First-principles data

We ran r2SCAN+rVV10 on a wurtzite Al$_{0.67}$Sc$_{0.33}$N(0001) capacitor with short-circuited Mo(110) electrodes (8 cation planes thick, ordered alloy with zigzag chains of the rarer cation, bcc Mo strained to fit the film, single domain, with Ga in place of all the outermost cations at its top interface, polarized away from the top interface, planes counted from the interface that the polarization points away from) (remark: not checked against measurements; an interface reacted) and found that its out-of-plane polar displacement of cations relative to anions in cation layer 1 is 0.85 Å, its out-of-plane polar displacement of cations relative to anions in cation layer 2 is 0.51 Å, its out-of-plane polar displacement of cations relative to anions in cation layer 3 is 0.54 Å, its out-of-plane polar displacement of cations relative to anions in cation layer 4 is 0.53 Å, its out-of-plane polar displacement of cations relative to anions in cation layer 5 is 0.53 Å and its out-of-plane polar displacement of cations relative to anions in cation layer 6 is 0.53 Å.